Compound  Symmetry  Method  Formation enthalpy [eV atom⁻¹]
BaLa3O3  P4/nmm  r2SCAN meta-GGA  -2.58